Simulation summary

crystal, space group, method, result
La10In3Te3, P-62m, r2SCAN, shortest La–Te bond length 3.22 angstrom; La–La nearest-neighbor distance 3.26 angstrom; shortest La–In bond length 3.27 angstrom
Cs2TlNiOF5, #107, r2SCAN+U, density of states effective mass for electrons 0.65 mₑ; 300 K effective density of conduction-band states NC 1.3e+19 per cm³; energy offset of the next same-spin conduction band 0.92 eV; effective hole mass 2.8 mₑ; hole DOS effective mass 11 mₑ; 300 K effective density of valence-band states NV 8.9e+20 per cm³
ZrIrSi2, #63, r2SCAN, imaginary part of the interband dielectric function at 3 eV 14; imaginary part of the interband dielectric function at 5 eV 11
CoPt6Ga, #123, r2SCAN, worst-axis resistivity scaling figure of merit ρ0 × λ 14.8 ×10⁻¹⁶ Ω m²
Ca2Pd2Si, C2/c, r2SCAN, shortest Pd–Si bond length 2.46 angstrom; shortest Ca–Pd bond length 3.03 angstrom
Nb3SeI3Cl4, #156, r2SCAN+rVV10, shortest Nb–Cl bond length 2.44 angstrom; shortest Nb–Se bond length 2.51 angstrom; shortest Nb–I bond length 2.86 angstrom
VNi2B4, #71, r2SCAN, imaginary part of the interband dielectric function at 3 eV 13; imaginary part of the interband dielectric function at 5 eV 9.9
Pd6InAs, #123, r2SCAN, average Bader volume per Pd atom 15.7 Å^3; average Bader volume per In atom 14.6 Å^3; average Bader volume per As atom 15.2 Å^3
BaRuRhAs2, #119, r2SCAN, occupation n_4s per As atom 1.7; occupied As 4s band center relative to the Fermi level -11.98 eV; occupation n_4p per As atom 3.8; occupied As 4p band center relative to the Fermi level -4.26 eV
C18H18Bi2Br6S4, #2, r2SCAN+rVV10, occupation n_3p per S atom 4.0; occupation n_4p per Br atom 5.4; Br 4p-band center vs. VBM (occupied states) -2.05 eV
LaPdSn3, #31, r2SCAN, spectral width of the hyperbolic regime 0.07 eV; avg. Im ε_inter for λ from 800 to 2500 nm 37
EuOI, #129, r2SCAN+rVV10, CIE 1976 lightness 41; CIELAB a* -3; CIELAB b* -2; CIELAB chroma C* 4
Ba6Ag5In, #71, r2SCAN, λ_dip (reflectance) 610 nm; reflectivity at the bottom of the spectral dip 26 %
C12H10Na2O6P2, #15, r2SCAN+rVV10, density of states effective mass for electrons 10 mₑ; 300 K effective density of conduction-band states NC 8e+20 per cm³; gap to the next-higher conduction band 0.00 eV; effective hole mass 17 mₑ; hole DOS effective mass 9.5 mₑ; 300 K effective density of valence-band states NV 7.3e+20 per cm³
BaNiCuAl5, Imm2, r2SCAN, mean Bader charge on barium atoms 1.13 e; mean Bader charge on nickel atoms -3.30 e; mean Bader charge on copper atoms -2.73 e; mean Bader charge on aluminum atoms 0.98 e
Ni5Al3, #55, r2SCAN, calculated bandgap energy 0.00 eV
Pd3Ag4Au4, #38, r2SCAN, occupation n_4d per Pd atom 9.5; occupied Pd 4d band center relative to the Fermi level -2.07 eV; occupation n_4d per Ag atom 9.9; occupied Ag 4d band center relative to the Fermi level -4.43 eV; occupation n_5d per Au atom 9.8; occupied Au 5d band center relative to the Fermi level -3.99 eV
ZrTi4N, C2/c, r2SCAN, "plasma frequency 1.71 eV; rms Fermi velocity ⟨v_F²⟩^(1/2) 1.76 ×10⁵ m/s; interconnect figure of merit ρλ 33.0 ×10⁻¹⁶ Ω m²; lowest free-carrier plasma energy 1.44 eV; ωp,max 2.12 eV; resistivity × MFP along the best axis 23.9 ×10⁻¹⁶ Ω m²"
BaMgPtGe2, #119, r2SCAN, "plasma frequency 4.15 eV; rms Fermi velocity ⟨v_F²⟩^(1/2) 6.41 ×10⁵ m/s; interconnect figure of merit ρλ 19.0 ×10⁻¹⁶ Ω m²; lowest free-carrier plasma energy 3.80 eV; ωp,max 4.31 eV; resistivity × MFP along the best axis 17.2 ×10⁻¹⁶ Ω m²"
SrCo2GaN, #63, r2SCAN, shear modulus μ 57.2 GPa; E 143 GPa; Poisson's ratio ν 0.25; density ρ 6.43 g/cm3; bulk modulus under hydrostatic loading 96.1 GPa; A^U 0.38
TiCoZnAl, F-43m, r2SCAN, atomic volume 13.3 A^3/atom
NpFe2Ge2, #12, r2SCAN, net magnetic moment μ 0.00 μB per atom
Mg2AuZn6, #12, r2SCAN, "plasma frequency 6.15 eV; rms Fermi velocity ⟨v_F²⟩^(1/2) 10.1 ×10⁵ m/s; interconnect figure of merit ρλ 14.1 ×10⁻¹⁶ Ω m²; lowest free-carrier plasma energy 5.68 eV; ωp,max 6.73 eV; resistivity × MFP along the best axis 12.0 ×10⁻¹⁶ Ω m²"
MnPd3Au, #15, r2SCAN, absolute local spin moment on Mn including SOC 4.25 μB